When the reaction O-[C3H9Si]* + Al(iBu)3 → O-Al(iBu)2* + [C3H9Si]iBu (Al(iBu)3 = triisobutylaluminium) at a full inhibitor layer of (dimethylamino)trimethylsilane (bound by SiMe3(NMe2) + H* → SiC3H9* + C2H7N; 2.8 per nm²), less one molecule per cell, on a-SiO2 with a surface OH coverage of 4.1 per nm² (surface cell area 1.45 nm², p = 10 Pa) is calculated with transition-state theory on HSE06-D3(BJ)//r2SCAN+rVV10 (remark: not checked against measurements; one patch of a glass that a learned potential made; the slab has a lower form; with estimated vibrations), the log k (base 10, k in s⁻¹) for the surface reaction from the adsorbed state at 250 °C is -12.3. We ran transition-state theory on rev-vdW-DF2//r2SCAN+rVV10 on the reaction O-H* + HfCp(OMe)3 → O-Hf(C5H5)(OMe)2* + MeOH (HfCp(OMe)3 = (cyclopentadienyl)trimethoxohafnium) at a full inhibitor layer of aniline (bound by aniline + OH* → C6H6N* + H2O; 4.2 per nm²) on a-HfO2 with a surface OH coverage of 6.7 per nm² (surface cell area 1.19 nm², p = 10 Pa) (remark: not checked against measurements; a surface atom is drawn up, over an unknown barrier; an unconfirmed saddle; one patch of a glass that a learned potential made; with estimated vibrations) and found that its log k (base 10, k in s⁻¹) for the surface reaction from the adsorbed state at 250 °C is -12.9.